r²SCAN+D4 gives a neutral Al-site vacancy (next to 2 As and 2 P) in Ga2Al2P3As (Pm, #6) (32-site supercell, all Δμ = 0 relative to the elemental phases) (remark: doubtful: it includes the strain energy of another functional's geometry) a formation energy of 4.9 eV.